Calculated properties

Na2SnTe3 (space group Cmc21, orthorhombic) | PBE0-1/3 | calculated minimum direct band gap 2.883 eV
Sr4Te3S (space group Pm-3m, cubic), +2% uniaxial strain parallel to [001] | GW (G₀W₀@PBE) | calculated minimum direct band gap 2.882 eV
C4Cl4S3 (space group P-1, triclinic), 1.5 GPa | CAM-B3LYP | calculated minimum direct band gap 5.977 eV
C3S8 (space group P-1) | r²SCAN+rVV10 | calculated minimum direct band gap 1.743 eV